DFT results

Within r²SCAN + spin-orbit coupling, orthorhombic Rh5Fe2V (space group Pbam) is found to have a magneto-crystalline anisotropy energy density K_MCA of 0.54 MJ/m³, a magnetocrystalline energy of 0.12 meV per magnetic atom, a magnetic anisotropy field HK of 1.4 T, a magnetic hardness parameter κ of 0.85 and a theoretical (BH)_max of 185 kJ/m³.

tetragonal ZnCoAs (space group P4/nmm) was studied in r²SCAN + spin-orbit coupling, where its magneto-crystalline anisotropy energy density K_MCA equals -0.33 MJ/m³ and its magnetocrystalline energy equals -0.087 meV per magnetic atom.

Within r²SCAN + spin-orbit coupling, orthorhombic SnPt6Ni5 (space group Immm) is found to have a magneto-crystalline anisotropy energy density K_MCA of 2.30 MJ/m³, a magnetocrystalline energy of 0.48 meV per magnetic atom, a magnetic anisotropy field HK of 14 T, a magnetic hardness parameter κ of 4.08 and a theoretical (BH)_max of 34 kJ/m³.

Within r²SCAN + spin-orbit coupling, hexagonal FeTaSi (space group P-62m) is found to have a magneto-crystalline anisotropy energy density K_MCA of 0.74 MJ/m³ and a magnetocrystalline energy of 0.19 meV per magnetic atom.

Within r²SCAN + spin-orbit coupling, Gd(OH)3 (space group P63/m) is found to have a magneto-crystalline anisotropy energy density K_MCA of -0.59 MJ/m³ and a magnetocrystalline energy of -0.23 meV per magnetic atom.

Within r²SCAN + spin-orbit coupling, MnNbO3F (space group P21/m) is found to have a magneto-crystalline anisotropy energy density K_MCA of 0.014 MJ/m³ and a magnetocrystalline energy of 0.0066 meV per magnetic atom.

hexagonal Bi2MnZr3Sc3 (space group P-62m) was studied in r²SCAN + spin-orbit coupling, where its magneto-crystalline anisotropy energy density K_MCA equals 0.42 MJ/m³ and its magnetocrystalline energy equals 0.55 meV per magnetic atom.

Within r²SCAN + spin-orbit coupling, rhombohedral Ru4MnV3 (space group R-3m) is found to have a magneto-crystalline anisotropy energy density K_MCA of -0.17 MJ/m³ and a magnetocrystalline energy of -0.11 meV per magnetic atom.

tetragonal Fe4VHf3 (space group P4/mmm) was studied in r²SCAN + spin-orbit coupling, where its magneto-crystalline anisotropy energy density K_MCA equals 1.04 MJ/m³, its magnetocrystalline energy equals 0.16 meV per magnetic atom, its magnetic anisotropy field HK equals 11 T, its magnetic hardness parameter κ equals 4.90 and its theoretical (BH)_max equals 11 kJ/m³.

hexagonal GaFe3Zr3Ge2 (space group P-62m) was studied in r²SCAN + spin-orbit coupling, where its magneto-crystalline anisotropy energy density K_MCA equals 0.48 MJ/m³ and its magnetocrystalline energy equals 0.15 meV per magnetic atom.

Within r²SCAN + spin-orbit coupling, tetragonal Rh4CoY5 (space group P4/mmm) is found to have a magneto-crystalline anisotropy energy density K_MCA of -0.044 MJ/m³ and a magnetocrystalline energy of -0.054 meV per magnetic atom.

Within r²SCAN + spin-orbit coupling, orthorhombic FeY3 (space group Cmcm) is found to have a magneto-crystalline anisotropy energy density K_MCA of 0.18 MJ/m³ and a magnetocrystalline energy of 0.12 meV per magnetic atom.